solid Ga(thd)3, ordered C2/c representation of a disordered molecular crystal, 4-formula-unit primitive cell, hypothetically packed as in the analogous Sc compound by rev-vdW-DF2 -> average length of the Ga–O bonds 1.978 angstrom, nearest H–H distance between neighbouring molecules 2.06 angstrom, minimum intermolecular C–H distance 2.74 angstrom, nearest C–C distance between neighbouring molecules 3.35 angstrom, minimum intermolecular Ga–C distance 4.29 angstrom
amorphous gallium tin zinc oxide with Ga:Sn:Zn = 1:2:4 by r²SCAN (remark: a learned potential made the glass; not checked against measurements) -> Ga–O bond length (mean) 1.896 angstrom, mean Ga coordination number 4.42, mean Sn coordination number 5.69, mean Zn coordination number 4.27, mean O coordination number 3.46
solid Ga2(CH2SiMe3)4(OiPr)2 (CH2SiMe3 has SMILES C[Si](C)(C)[CH2-]), molecular crystal, space group P-1, 2 formula units per primitive cell, hypothetical packing copied from the In analogue by rev-vdW-DF2 -> average length of the Ga–O bonds 1.990 angstrom, average length of the Ga–C bonds 1.984 angstrom, minimum intermolecular C–H distance 2.77 angstrom, nearest C–C distance between neighbouring molecules 3.39 angstrom, nearest H–H distance between neighbouring molecules 2.26 angstrom